Computed values

| compound | case | functional | remark | result |
|---|---|---|---|---|
| yttrium on the nitrogen site in freestanding monolayer h-BN | - | r2SCAN+rVV10 with spin–orbit coupling | the electrons may not be bound; the same atoms are lower as another defect; the conduction band edge is a weakly bound state; its spin or shape changed in this method; such values missed their lab check | trap depth Ec − Et (0/-) 1.18 eV |
| amorphous indium-zinc oxide (1:1 In:Zn) | O atom (bonded to 1 In and 2 Zn; 2.89 Å from the defect) at an O vacancy holding two H (charge +2; as one H on metal and a hydroxyl; the missing O was bonded to 4 In; nearest metals In at 2.0 Å, In at 2.1 Å, In at 2.4 Å, In at 2.6 Å and In at 3.5 Å) | r2SCAN meta-GGA | such values missed their lab check; a learned potential made the glass | ¹⁷O quadrupole coupling constant (C_Q) 3.95 MHz; EFG asymmetry parameter η 0.86 |